Within r²SCAN, YCu4Al (Cmmm) is found to have a bulk modulus of 118 GPa.
Within r²SCAN, tetragonal Ba$_{2}$CuIrO$_{6}$ (I4/m, No. 87) is found to have a bulk modulus of 123 GPa.
Within r²SCAN, triclinic Hf$_{7}$SiO$_{16}$ (P-1, No. 2) is found to have a bulk modulus of 164 GPa.
Within r²SCAN, SrZnGaGe2 (I-4m2) is found to have a bulk modulus of 58 GPa.
monoclinic Sr$_{2}$B$_{2}$O$_{5}$ (strontium pyroborate) (P2$_{1}$/c, No. 14) was studied in r²SCAN, where its bulk modulus equals 78 GPa.
Within r²SCAN, hexagonal YbAuIn (P-62m, No. 189) is found to have a bulk modulus of 74 GPa.
Within r²SCAN, MoCrIr6 (P-6m2) is found to have a bulk modulus of 336 GPa.
Hf3Pt12Zn (P4/mmm) was studied in r²SCAN, where its bulk modulus equals 244 GPa.
Within r²SCAN, Ta3Nb2B6 (Cmmm) is found to have a bulk modulus of 295 GPa.
monoclinic Sc$_{3}$Zr$_{2}$Ni$_{2}$ (C2/m, No. 12) was studied in r²SCAN, where its bulk modulus equals 86 GPa.
Within r²SCAN, Sr7H12Br2 (P-6) is found to have a bulk modulus of 39 GPa.
trigonal BaSrCu$_{2}$As$_{2}$ (P-3m1, No. 164) was studied in r²SCAN, where its bulk modulus equals 61 GPa.
triclinic Na$_{2}$LiP$_{3}$O$_{9}$·4H$_{2}$O (P-1, No. 2) was studied in r²SCAN, where its bulk modulus equals 31 GPa.
Within r²SCAN, tetragonal Ti$_{2}$Pt$_{2}$GaBi (I-42d, No. 122) is found to have a bulk modulus of 139 GPa.
Within r2SCAN+U, monoclinic Zn$_{2}$NiMn$_{3}$O$_{8}$ (C2/m, No. 12) is found to have a bulk modulus of 180 GPa.
Within r²SCAN, tetragonal Hf$_{2}$Pt (I4/mmm, No. 139) is found to have a bulk modulus of 161 GPa.